DFT results

| Formula | Theory | Remark | HSE06+D4 adsorption energy of hydrogen [eV] |
|---|---|---|---|
| (110) defect chalcopyrite HgIn2Te4 surface | the study of adsorption in HSE06+D4 (starting from r2SCAN's structures) | at this coverage | 0.71 |